Simulation summary

trigonal MoW3Se4Te4 (space group P3m1, no. 156), neutral Vac_Se center (site 1 of 4), 36-atom host supercell, chemical potentials taken from the elemental phases
functional: optB88-vdW
remark: doubtful: it includes the strain energy of another functional's geometry
formation energy: 3.20 eV

4H-tin disulfide
functional: PET-MAD-S 1.6+D3(BJ) (machine-learned potential)
volume: 23.0 Å³ per atom

(100)-oriented ferroelectric orthorhombic hafnium oxide surface, film 7.8 angstroms in thickness
functional: DFT (PBEsol)
ionization potential: 7.22 eV

γ-copper(I) iodide (space group F-43m, no. 216)
functional: DFT (PBEsol)
calculated smallest direct gap: 1.138 eV
experimental value: band gap = 3.12 eV (γ, zincblende, 0 K, direct)

(11-20)-oriented rhombohedral SnGeSeTe surface (space group R3m, no. 160), film 8.5 angstroms in thickness
functional: optB88-vdW
electron affinity: 4.27 eV

tetragonal Fe2As (space group P4/nmm)
functional: DFT (PBEsol)
net magnetic moment: 1.10 μB per atom

(110)-oriented fcc palladium surface, film 5.5 angstroms in thickness
functional: LDA (VWN)
calculated band gap: 0.00 eV
experimental value: bulk Pd (Fm-3m): band gap = 0 eV (a metal, no gap)

NbMo (space group Cmmm), (010) surface, 13.6 Å film
functional: DFT-LDA
work function: 4.77 eV